Computed values

| Formula | Space group | Theory | Result |
|---|---|---|---|
| (22-1)-oriented Rb2Te5 surface | C2/m | r2SCAN+rVV10 | surface energy γ 0.27 J/m^2 |
| (100)-oriented CeSrKSbO6 surface | F-43m | r²SCAN | ionization potential (IP) 4.67 eV |